First-principles data

| Compound | Case | Functional | Remark | Change in work function on coating (the step in the vacuum level, with no band bending) [eV] |
|---|---|---|---|---|
| bare tetragonal SrTiO3(001), TiO2-ended | ordered monolayer of the phosphonic acid C8H19O3P (R-PO(OH)2 → RPO3H* + H*, R = octyl, H* on a surface anion), coverage 3.3 molecules nm⁻², 1 per surface cell | r²SCAN+rVV10 on rev-vdW-DF2 geometries | this kind of calculation missed its lab check; such changes were mostly too negative | -0.84 |
| bare α-Al2O3(1-102) | ordered monolayer of the alcohol C12H26O (R-OH → RO* + H*, R = dodecyl, H* on a surface anion), 4.11 molecules per nm², 1 per cell | BEEF-vdW on rev-vdW-DF2 geometries | this kind of calculation missed its lab check; such changes were mostly too negative | -0.41 |